First-principles data

Formula	Symmetry	System	Functional	Result
ordered Mg$_{0.25}$Zn$_{0.75}$Se	I$\bar{4}$2m	-	PBEsol, with HSE06's band energies	percentage of n-type resistivity due to acoustic-phonon scattering, rounded to the nearest 5% 0.00 %; momentum relaxation time τ$_m$ of electrons 56 fs; electron mobility μ$_e$ along the most favorable axis, from full electron–phonon matrix elements 610 cm²/(V s); magnitude of the Seebeck coefficient at an electron concentration of 10¹⁸ cm⁻³ in that model 220 uV/K; m*$_{DOS}$ (electrons, HSE06 bands) 0.15 m_e; basal-plane electron mobility (tetragonal, trigonal or hexagonal crystal) 610 cm²/(V s)
PtS	P4$_2$/mmc	-	PBEsol, with HSE06's band energies	percentage of n-type resistivity due to acoustic-phonon scattering, rounded to the nearest 5% 35 %; momentum relaxation time τ$_m$ of electrons 74 fs; electron mobility μ$_e$ along the most favorable axis, from full electron–phonon matrix elements 580 cm²/(V s); magnitude of the Seebeck coefficient at an electron concentration of 10¹⁸ cm⁻³ in that model 450 uV/K; m*$_{DOS}$ (electrons, HSE06 bands) 0.96 m_e; acoustic scattering fraction of the p-type resistivity ρ$_{ac}$/ρ (nearest 5%) 10 %
delafossite AgAlO2	R-3m	carriers: electrons	PBEsol, with HSE06's band energies	percentage of n-type resistivity due to acoustic-phonon scattering, rounded to the nearest 5% 15 %; m*$_{DOS}$ (electrons, HSE06 bands) 0.64 m_e
BaMg2BiSb	P2/m	-	PBEsol, with HSE06's band energies	percentage of n-type resistivity due to acoustic-phonon scattering, rounded to the nearest 5% 5 %; momentum relaxation time τ$_m$ of electrons 25 fs; electron mobility μ$_e$ along the most favorable axis, from full electron–phonon matrix elements 160 cm²/(V s); magnitude of the Seebeck coefficient at an electron concentration of 10¹⁸ cm⁻³ in that model 430 uV/K; m*$_{DOS}$ (electrons, HSE06 bands) 0.57 m_e; n-type weighted mobility μ$_n$(m$_d$*/m$_0$)^(3/2) 47 cm²/(V s)